Calculated properties

According to LDA, SnSi3Ge4C8 (space group Fmm2, No. 42) (remark: doubtful: it includes the strain energy of another functional's geometry) has a mixing energy relative to SiGeC2 and SnGeC2 in the P-4m2 structure of 10.66 meV per atom. According to r2SCAN+D3(BJ)-ATM, Sn3SiGe4C8 (space group Fmm2) (remark: doubtful: it includes the strain energy of another functional's geometry) has a mixing energy relative to SiGeC2 and SnGeC2 in the P-4m2 structure of 6.979 meV per atom. According to N12-SX, SnSiGe2C4 (space group I2_12_12_1, No. 24) (remark: doubtful: it includes the strain energy of another functional's geometry) has a mixing energy relative to SiGeC2 and SnGeC2 in the P-4m2 structure of 5.317 meV per atom.